DFT results

CsPtO6I (P312, trigonal) by PBEsol (remark: doubtful) => mean distance to the closest neighbouring atom 2.060 Å, a-axis length 5.206 Å
Sc3Ag2Si4 (C2/m, monoclinic), on the lattice of Sc3Cu2Si4 by r²SCAN => mean distance to the closest neighbouring atom 2.453 Å, mean distance between the silver site and the 3 closest atoms 2.378 Å
MoReGaC (P-3m1), on the lattice of MoMnGaC by r²SCAN => mean distance to the closest neighbouring atom 2.224 Å, mean distance between the rhenium site and the 3 closest atoms 2.100 Å
Ru2Pt2Ni5 (C2/m), on the lattice of Fe2Pt2Ni5 by PBEsol => mean distance to the closest neighbouring atom 2.471 Å, mean distance between the ruthenium site and the 12 closest atoms 2.547 Å
Li4HF3 (Pm-3m, cubic), +1.5% uniaxial strain along [111], other dimensions held by HSE06 => mean distance to the closest neighbouring atom 2.016 Å, minimum distance from Li to its nearest neighbors 2.016 Å, first-shell Li bond distance (max.) 2.016 Å
Zn2Ga3AlO8 (R-3m, rhombohedral), +1.8% shear strain between [1-100] and [0001] by r²SCAN => mean distance to the closest neighbouring atom 1.948 Å, minimum distance from Ga to its nearest neighbors 1.975 Å, first-shell Ga bond distance (max.) 2.004 Å
Ir5GaAl4 (P4/mmm, tetragonal), +3% shear strain between [110] and [001] by r²SCAN => mean distance to the closest neighbouring atom 2.561 Å, minimum distance from Ir to its nearest neighbors 2.560 Å, first-shell Ir bond distance (max.) 2.664 Å
In2AlP2As (P3m1, trigonal), +1.6% biaxial strain in the (0001) plane, other dimensions held by HSE06 => mean distance to the closest neighbouring atom 2.507 Å, minimum distance from P to its nearest neighbors 2.369 Å, first-shell P bond distance (max.) 2.579 Å
Mg2Zn2S3Te (R3m, rhombohedral), on the lattice of Mg2Cd2S3Te by PBEsol => mean distance to the closest neighbouring atom 2.484 Å, mean distance between the zinc site and the 4 closest atoms 2.487 Å
Co2PdCu2 (C2/m), spins 120° spiral by PBEsol => mean distance to the closest neighbouring atom 2.467 Å
Ce4IrSeS2 (P2/m), on the lattice of La4IrSeS2 by PBEsol => mean distance to the closest neighbouring atom 2.911 Å, mean distance between the cerium site and the 6 closest atoms 2.954 Å
Pd2Sn3 (P63/mmc), -4.5% biaxial strain in the (10-10) plane, other dimensions held by r²SCAN => mean distance to the closest neighbouring atom 2.652 Å, minimum distance from Sn to its nearest neighbors 2.619 Å, first-shell Sn bond distance (max.) 3.433 Å
Fe2Co3Sn (P-3m1, trigonal), on the lattice of Fe2Co3Ga by PBEsol => mean distance to the closest neighbouring atom 2.353 Å, mean distance between the tin site and the 8 closest atoms 2.463 Å
CaMgSn2O6 (Pmn21, orthorhombic), on the lattice of CaMgTi2O6 by r²SCAN => mean distance to the closest neighbouring atom 2.021 Å, mean distance between the tin site and the 6 closest atoms 2.014 Å
SrGaSiH (P3m1, trigonal), +1.2% biaxial strain in the (10-10) plane by HSE06 (remark: doubtful: two programs disagree under PBEsol) => mean distance to the closest neighbouring atom 2.111 Å, minimum distance from Ga to its nearest neighbors 1.759 Å, first-shell Ga bond distance (max.) 1.759 Å
Ba3IrO6 (C2/m, monoclinic), +2.4% biaxial strain in the (010) plane, other dimensions held by HSE06 => mean distance to the closest neighbouring atom 2.158 Å, minimum distance from Ir to its nearest neighbors 1.944 Å, first-shell Ir bond distance (max.) 1.948 Å